DFT results

[vdW-DF-cx] Sn2SSe3, two-dimensional structure (remark: doubtful): VBM depth below vacuum = 6.32 eV
[PBEsol] arsenic telluride, two-dimensional structure: VBM depth below vacuum = 4.73 eV
[PBEsol] ScGeBiTe4, sheet (remark: doubtful): VBM depth below vacuum = 5.69 eV
[LDA] As4S3Te3, two-dimensional structure, in-plane εxx = εyy = -1.5% (remark: doubtful): VBM depth below vacuum = 5.66 eV
[LAK] silver fluoride, two-dimensional structure, in-plane εxx = εyy = +2%: VBM depth below vacuum = 5.52 eV
[PBEsol] PtO2, sheet: VBM depth below vacuum = 6.88 eV
[HSE06@PBE] tin selenide, two-dimensional structure: VBM depth below vacuum = 4.30 eV
[LDA] CdBr2, sheet: VBM depth below vacuum = 7.43 eV